| compound | space group | case | method | result |
|---|---|---|---|---|
| orthorhombic LuPPt | Amm2 | - | SOGGA | density of states within about 0.4 eV of the Fermi level 0.374 states/eV per atom |
| monoclinic AgAl2Au2Sr | C2/m | - | vdW-DF2 | density of states within about 0.4 eV of the Fermi level 0.389 states/eV per atom |
| CaPd2As2P2 | Immm | - | DFT-HSE06 | density of states within about 0.4 eV of the Fermi level 0.126 states/eV per atom |
| orthorhombic Co3Pd | Immm | - | vdW-DF-cx | density of states within about 0.4 eV of the Fermi level 1.130 states/eV per atom; spin polarisation near the Fermi level -70.88 %; largest spin moment on one atom 1.766 μB |
| Ti3RhCo2 | P4/mmm | - | PBEsol+SOC | density of states within about 0.4 eV of the Fermi level 1.217 states/eV per atom; largest orbital moment on one atom, in size 0.018 μB |
| triclinic AgAs3GeSi | P1 | - | DFT-r2SCAN | density of states within about 0.4 eV of the Fermi level 0.142 states/eV per atom; highest zone-centre vibration of the computed cell 392.7 cm⁻¹ |
| orthorhombic Al9HfNbW | Fmm2 | - | DFT-PBEsol | density of states within about 0.4 eV of the Fermi level 0.226 states/eV per atom; shear modulus (Hill average) 104.5 GPa; Young's modulus (Hill average) 248.4 GPa; Poisson's ratio (Hill average) 0.188; longitudinal speed of sound in a polycrystal 6.646 km/s; transverse speed of sound in a polycrystal 4.118 km/s |
| Sn4Te4SeS | P2/m | - | DFT-r2SCAN | density of states within about 0.4 eV of the Fermi level 0.420 states/eV per atom |
| orthorhombic AlCo2NiPtSi | I212121 | -1.5% biaxial strain in the (100) plane | AM05 | density of states within about 0.4 eV of the Fermi level 0.990 states/eV per atom |
| tetragonal In2Sc3Zn | P4/mmm | - | DFT-PBEsol | density of states within about 0.4 eV of the Fermi level 0.676 states/eV per atom; highest zone-centre vibration of the computed cell 255.5 cm⁻¹ |
| tetragonal AuMn3N | P-4m2 | - | AM05 | density of states within about 0.4 eV of the Fermi level 0.898 states/eV per atom; largest spin moment on one atom 2.884 μB |
| La2YInN | P4/mmm | - | DFT-r2SCAN | density of states within about 0.4 eV of the Fermi level 0.466 states/eV per atom; shear modulus (Hill average) 49.90 GPa; Young's modulus (Hill average) 122.7 GPa; highest zone-centre vibration of the computed cell 326.1 cm⁻¹; Poisson's ratio (Hill average) 0.230; longitudinal speed of sound in a polycrystal 4.704 km/s |
| hexagonal Te4W3 | P63/m | - | DFT-PBEsol | density of states within about 0.4 eV of the Fermi level 0.575 states/eV per atom |
| Hf2NbRh6Zn3 | Immm | -2.25% uniaxial strain along [010], other dimensions held | r2SCAN+SOC | density of states within about 0.4 eV of the Fermi level 0.400 states/eV per atom |
| trigonal Mn2Ni9Pt | P-3m1 | - | MN15-L | density of states within about 0.4 eV of the Fermi level 0.870 states/eV per atom; spin polarisation near the Fermi level -67.79 %; largest spin moment on one atom 4.035 μB |
| orthorhombic CrMo3V6 | Amm2 | - | DFT-r2SCAN | density of states within about 0.4 eV of the Fermi level 1.069 states/eV per atom; highest zone-centre vibration of the computed cell 300.6 cm⁻¹; energy of mixing from V3Cr2 and V3Mo2 in the I4/mmm structure 15.59 meV/atom |